Calculated properties

* gaseous GaH3(OH2), name: aquatrihydridogallium: ωB97M-V//ωB97X-D3(BJ) gallium 4p content of the orbital containing the added electron in the fragmented negative ion 77 %, gallium 4s content of the orbital containing the added electron in the fragmented negative ion 11 %, hydrogen 1s content of the orbital containing the added electron in the fragmented negative ion 8 %, r.m.s. radius of the captured electron's orbital in the anion after dissociation 2.1 Å